α-quartz SiO2(10-11) surface [P3121]
functional: DFT-r2SCAN
γ_surf: 1.3 J/m^2
experiment: surface energy 0.5 J/m² (quartz, single crystal, (10-11) face)

magnesium arsenide MgAs4 [P41212], (102) face
functional: DFT-r2SCAN
remark: may be polar
γ_surf: 0.7 J/m^2